With r²SCAN, we obtain for Fe6GaSi (P4/mmm) an interband ε2 (3 eV) of 13 and an interband ε2 (5 eV) of 7.0. With r2SCAN+rVV10, we obtain for monoclinic Tl3Ac2NpS6 (C2/m, #12) a largest spin moment within a sphere of 3.63 μB. Calculations on rhombohedral KLi2NpBr6 (R3, #146) with r2SCAN+rVV10 yield a distance to the next valence band of its spin of 0.08 eV and a distance to the valence top of the other spin of 1.83 eV. With r²SCAN, we obtain for TiCrIrGa (F-43m) a net magnetic moment of 0.00 μB per atom.